DFT results

HSE06 gives GaAlInBP4 (Pm) a calculated band-gap energy of 1.21 eV.
r2SCAN predicts that cubic TaRuAs (F-43m) (-1.5% equibiaxial strain in (111)) has a ΔE vs. the undeformed cell of 8.388 meV atom⁻¹ and a mean in-plane stress σ∥ (positive = tensile) of -5.090 GPa.